DFT results

[SCAN] TiPtSiGe (space group Pmn21, orthorhombic), +2% uniaxial strain along [100] (remark: doubtful: the average over energy may be far from the value at the Fermi level itself, and can even change the other way): DOS within ~0.2 eV of EF = 0.335 states/eV per atom
[PBEsol] Mo2AsP (space group P-6m2, hexagonal): elastic modulus C13 = 163.6 GPa, elastic modulus C33 = 459.9 GPa, elastic modulus C44 = 173.0 GPa, intraband plasma frequency ωp (isotropic average) = 5.291 eV, free-carrier plasma energy in the ab plane = 4.923 eV, Drude plasma energy ħω_p along the c axis = 5.959 eV
[PBEsol] MgCdTe2 (space group I-42d, tetragonal): E − E(R3m) = 0.65 meV per atom
[PBE] Zr2Al3C4 (space group P63/mmc, hexagonal), +2% biaxial strain in the (11-20) plane: εzz (z normal to the (11-20) plane) = -0.925 %